DFT results

Within PET-OMat-S (machine-learned potential), W4Mo3 [Fmmm] (+0.5% biaxial strain in the (001) plane) is found to have a mean atomic volume of 16.1 Å³ per atom.

Within PBE+U, NaBaCoF6 [Cc] is found to have a mean atomic volume of 16.7 Å³ per atom.